According to r2SCAN+rVV10//rev-vdW-DF2, CH3N(C)CH3* dissociation to CH3N(C)CH2* + H* on the CoAl(110) surface exposing both Al and Co (remark: not checked against measurements; the slab's lower magnetic state isn't used) has a reaction energy relative to isolated adsorbed species, without coadsorbate interactions of 0.26 eV.
At the r2SCAN + Kubo-Greenwood on PBEsol geometries level, randomly distributed substitutional V on Si sites in hexagonal VSi2 [#180] (12.2 per 100 lattice sites, or 18% of the Si sites, atoms at rest, averaged over directions) (remark: not checked against measurements; the host has few or slow carriers, so it may be off severalfold) shows an electrical resistivity in the T → 0 limit of 209 uOhm cm and a specific residual resistivity of the defects ρ0/c of 17 μΩ cm per % of sites.